Calculations on complex of one oxygen vacancy and 2 hydrogen atoms near the a-HfO2/a-InGa3Zn2O8 interface (in the amorphous HfO2, 5.8 Å away from interface 1) with DFT-HSE06 (remark: one site in one model; a lower structure may be missing; the passivant doesn't stay bonded at the defect; not checked against measurements) yield a H binding energy, positive when bound, referenced to 2 separate H_i 3.8 Å into a-HfO2, E_F at the VBM of a-InGa3Zn2O8 of -0.62 eV, a binding energy (positive if bound) relative to 2 separate atoms of interstitial H 3.8 Å into the amorphous HfO2, Fermi level at mid-gap of amorphous InGa3Zn2O8 of -0.62 eV and an E_B (bound if positive) relative to 2 separate interstitial H atoms at 3.8 Å in a-HfO2, for E_F = E_CBM(a-InGa3Zn2O8) of -0.62 eV.